Simulation summary

Crystal & Case & Method & Remark & Result \\
\hline
Cl-covered Ge(110) & reaction GeH4(g) + Cl* → GeH3* + HCl(g) (exchange with a surface group; the two bonds swap partners) at a surface Ge atom, cell cross-section 1.36 nm² parallel to the surface & r2SCAN+rVV10 & not checked against measurements; a state may be no true minimum; includes the strain of a crowded layer & reverse barrier from the adsorbed products 0.24 eV \\
Si dangling bond bonded to two C atoms and one N atom near the interface between nitrided SiO2 and 4H-SiC(11-20) & 0.6 Å into the 4H-SiC from interface 2, total charge 0, reaction: Si• + H2 → Si-H + H & HISS & one path at one site in one model; the end was held apart, and is no minimum; a doubtful saddle; no saddle lies above both ends; the same calculation in HSE06 missed its lab check & E$_{a}$,rev 0.00 eV \\
an As dangling bond (backed by one Al, one Ga and one In) near the interface of Al2O3 on As-terminated In0.5Ga0.5As(001) & 1.0 Å into the In0.5Ga0.5As from interface 2, the lower As-terminated (001) face of In0.5Ga0.5As against Al2O3, total charge 0, reaction: As-H + HF → As-F + H2 & r2SCAN+rVV10 & one path at one site in one model; an end point may not be fully relaxed; more than one step, with one saddle converged; not checked against measurements & E$_{a}$,rev 0.09 eV \\
an In dangling bond (backed by two As and one O) near the interface of HfO2 on In-terminated InAs(001) & 0.3 Å into the InAs from interface 1, the upper cation-terminated (001) face of InAs against HfO2, total charge 0, reaction: In• + H2 → In-H + H & RPBE & one path at one site in one model; the released atom ends up bonded, not free; an end point may not be fully relaxed; the path dips below its end; not checked against measurements & E$_{a}$,rev 0.02 eV; energy of the final state relative to the initial state 1.34 eV \\
SiO2 on Si(110) & Si dangling bond (backed by three Si, a centre of the Pb family) near the interface, 0.9 Å into the Si from interface 1, total charge 0, reaction: Si• + NH3 → Si-NH2 + H & RPBE & one path at one site in one model; the released atom ends up bonded, not free; an end point may not be fully relaxed; more than one step, with one saddle converged; not checked against measurements & E$_{a}$,rev 0.44 eV \\
N vacancy near the interface of Si$_{3}$N$_{4}$ on the polar faces of GaN & 6.0 Å into the GaN from interface 2, the N face, (000-1), of GaN against Si3N4, total charge +1, reaction: the N vacancy + H2 → 2 H on its cations & HISS & one path at one site in one model; the H2 is bound to the site; not checked against measurements & E$_{a}$,rev 2.08 eV \\
β-Si$_{3}$N$_{4}$(0001) with a mixed termination of 6.0 NH$_{2}$ nm⁻² and 6.0 NH nm⁻² & etch step (*N)2(*NH)Zr(NH2) + HF(g) → (*N)2(*NH)ZrF + NH3(g) (HF replacing NH2; Zr in place of the reacting Si atom; the site also has a dative bond to *NH), computational cell spanning 1.50 nm² in the surface plane & HSE06-D3(BJ)//r2SCAN+rVV10 & r2SCAN+rVV10 missed its lab check on barriers; a barrierless path may exist; a higher saddle may lie on the way; the saddle covers only a later part of the step; the saddle covers only part of the step; the saddle may be that of another motion & reverse barrier from the adsorbed products 0.24 eV \\
otherwise H-covered Si(001) with a (2×1) reconstruction & reaction Ge2H6(g) → GeH3* + GeH3* (dissociative adsorption; GeH3 goes to the Si atom and GeH3 to the C atom) at the two atoms of one dimer (bare Si and bare C), cell cross-section 2.36 nm² parallel to the surface & RPBE//r2SCAN+rVV10 & r2SCAN+rVV10 missed its lab check on barriers; other bonds change too; the product isn't quite the equation's & E$_{a}$,rev 0.98 eV \\
dangling bond on a silicon atom with two nitrogen and one oxygen nearest neighbors, in the vicinity of the Si$_{4}$O$_{5}$N$_{2}$/Si(001) interface & 1.9 Å into the amorphous Si4O5N2 from interface 1, total charge 0, reaction: Si• + H2O → Si-OH + H & LC-ωPBE & one path at one site in one model; an end point may not be fully relaxed; more than one step, with one saddle converged; not checked against measurements & E$_{a}$,rev 0.99 eV \\
bare Mo(110) & reaction NMe2* + H* → HNMe2 (ligand's removal by adsorbed hydrogen; following HNMe2 → NMe2* + H*), 1.12 nm² cell & RPBE//r2SCAN+rVV10 & not checked against measurements; its electronic state is in doubt & reverse barrier from the adsorbed products 1.05 eV \\
clean Si(001)-(2×1) apart from the reaction site & reaction SiHCl* → SiCl* + H* (decomposition of an adsorbed fragment; the group's H moves to a surface Si atom that is bonded to its site) bridging neighbouring atoms of two dimers in one row (Si and Si), cell cross-section 2.36 nm² parallel to the surface & HSE06-D3(BJ)//r2SCAN+rVV10 & r2SCAN+rVV10 missed its lab check on barriers; a spin crossing wasn't calculated; a state with two lone dangling bonds may have a lower, spin-polarized form; its electronic state is in doubt & E$_{a}$,rev 0.98 eV \\
bare (110) facet of In$_{0.5}$Ga$_{0.5}$As & etch step *AsH2 + *AsH → *As + AsH3(g) (AsH3 forming from AsH2 and a neighbouring AsH; once the site has reacted with 3 HF), simulation cell with a 1.46 nm² cross-section parallel to the surface & ωB97M-V//r2SCAN+rVV10 & not checked against measurements; a higher saddle may lie on the way; the alloy is an ordered stand-in; the initial surface may have a lower form; the saddle covers only a later part of the step; the saddle covers only part of the step & reverse barrier from the adsorbed products 0.46 eV \\